DFT results

Cs2RbAgCl5 (Cmc21) by r2SCAN+rVV10 -> states at the Fermi level 0.35 per eV per atom
TaIrGa (P-6m2) by r²SCAN -> shear modulus 111 GPa, Young's modulus 290 GPa, Poisson ratio 0.30, density 16 g/cm³, hydrostatic bulk modulus 244 GPa, universal anisotropy index 0.67
PtScF₆ (P-1) by r2SCAN shifted to the HSE06 gap -> refractive index at long wavelengths 1.66, electronic permittivity 2.74, refractive index at 589 nm 1.69, birefringence at long wavelengths 0.083, birefringence at 589 nm 0.114, Abbe number 22
SrCaAgZn (F-43m) by r²SCAN -> reflectance (450 nm) 50 %, reflectance (550 nm) 34 %, reflectance (633 nm) 52 %, reflectance (650 nm) 57 %
Y₃Zn₄Si₄ (Immm) by r²SCAN -> reflectance (450 nm) 48 %, reflectance (550 nm) 50 %, reflectance (633 nm) 53 %, reflectance (650 nm) 54 %
FeP₃ (Im-3) by r²SCAN -> absorption of a small sphere in water (400 to 700 nm) 4.7 μm²/μm³, absorption of a small sphere in water (700 to 1350 nm) 4.5 μm²/μm³
CsCo(SO₄)₂ (P-1) by r2SCAN+U -> bulk over shear modulus 1.40, longitudinal sound speed 4.09 km/s, transverse sound speed 2.48 km/s, mean sound speed 2.74 km/s, Debye temperature 329 K, minimum lattice thermal conductivity 0.82 W/(m K)
CaAu₂Zn₂In (P-3m1) by r²SCAN -> shear modulus 29.3 GPa, Young's modulus 77.2 GPa, Poisson ratio 0.32, density 9.39 g/cm³, hydrostatic bulk modulus 60.8 GPa, universal anisotropy index 0.81
Ta₃Ga₂ (P4/mbm) by r²SCAN -> states at the Fermi level 0.29 per eV per atom
MgNi5As2 (Immm) by r²SCAN -> field gradient Vzz (Mg) 1.05 ×10²¹ V/m², field gradient's asymmetry (Mg) 0.73, quadrupole coupling size (Mg) 5.06 MHz, highest NQR line (Mg) 1.40 MHz, field gradient Vzz (As) 6.59 ×10²¹ V/m², field gradient's asymmetry (As) 0.95
V₄ZnAsN₂ (P-6m2) by r²SCAN -> mean Bader basin volume (V) 9.5 Å³, mean Bader basin volume (Zn) 17.9 Å³, mean Bader basin volume (As) 17.9 Å³, mean Bader basin volume (N) 10.0 Å³
Rb₂LaDySe₄ (P2/m) by r2SCAN+rVV10 -> hole mass (at 3° from a) 0.60 m_e, hole mass (along b) 0.72 m_e, hole mass (at 3° from the normal to the ab plane) 3.4 m_e